crystal & case & functional & remark & A$_{iso}$(¹⁷⁷Hf) [MHz] & dipolar ¹⁷⁷Hf hyperfine coupling constant T (A∥ = a$_{iso}$ + 2T) [MHz] \\
\hline
monoclinic HfO$_2$ & C–Mg defect pair (C$_{\mathrm{O}}$–Mg$_{\mathrm{Hf}}$), charge +1, spin 1/2, on the O site with 3 Hf at a mean 2.08 Å, about C1 symmetry, nucleus: Hf with 6 O at 2.03 to 2.23 Å and 1 C at 2.40 Å, 2.4 Å from the atom with the most spin & HSE06 & the isotropic part lacks core polarization & 69.9 & 5.96 \\